Simulation summary

Calculations on anti-rutile dititanium nitride (under biaxial strain of +3.6% in the (001) plane) with r2SCAN yield a room-temperature resistivity of 33.8 uOhm cm.
Calculations on TiAl3-type Ga3Ta with PBEsol yield a room-temperature resistivity of 27.6 uOhm cm.
Calculations on Al3Ru2 in No. 139 with PBEsol yield a room-temperature resistivity of 8.9 uOhm cm.
With PBEsol, we obtain for TiRh3 in Pm-3m a room-temperature resistivity of 11.7 uOhm cm.
Calculations on Ag in Fm-3m (+4.5% shear strain between [110] and [001]) with r2SCAN yield a room-temperature resistivity of 1.8 uOhm cm. Experimentally, unstrained Ag (Fm-3m) has a resistivity of 1.61 μΩ cm (298 K, high purity).
Calculations on hexagonal WC in P-6m2 (+3% biaxial strain in the (0001) plane) with r2SCAN yield a room-temperature resistivity of 16.1 uOhm cm. As measured, unstrained WC (P-6m2) has a resistivity of 19 μΩ cm.
Calculations on antiperovskite InNi3N with r2SCAN (remark: doubtful) yield a room-temperature resistivity of 24.8 uOhm cm.
Calculations on C15 Zn2Hf with PBEsol yield a room-temperature resistivity of 68.9 uOhm cm.
Calculations on rutile iridium oxide with r2SCAN yield a room-temperature resistivity of 8.6 uOhm cm. Experimentally, it has a resistivity of 49 μΩ cm (rutile, 300 K).
Calculations on AlCu in R-3m with r2SCAN yield a room-temperature resistivity of 5.5 uOhm cm. In experiments on AlCu (body-centered orthorhombic), the resistivity is 11.4 μΩ cm.
Calculations on hexagonal nickel(II) telluride with PBEsol yield a room-temperature resistivity of 16.2 uOhm cm.
With PBEsol, we obtain for TaRhCoAl in P4mm a room-temperature resistivity of 18.3 uOhm cm.
Calculations on lithium (Li) in No. 229 with PBEsol yield a room-temperature resistivity of 11.0 uOhm cm. Measurements on it find a resistivity of 9.35 μΩ cm (298 K).
With PBEsol, we obtain for AlRu2Si in No. 123 (1:1 superlattice) a room-temperature resistivity of 6.7 uOhm cm.
Calculations on Ti2CSn MAX phase in P63/mmc (+2% uniaxial strain along [0001], other dimensions held) with PBEsol yield a room-temperature resistivity of 14.8 uOhm cm.
With r2SCAN, we obtain for zirconium carbide (ZrC) in No. 225 (cell parameters taken from TiC) a room-temperature resistivity of 5.6 uOhm cm. As measured, unstrained ZrC (cubic, Fm-3m) has a resistivity of 70 μΩ cm.